DFT results

BaLi2SnSe4 [P-42_1m] by PET-OMat-S (machine-learned potential) => ΔE_f -0.93 eV atom⁻¹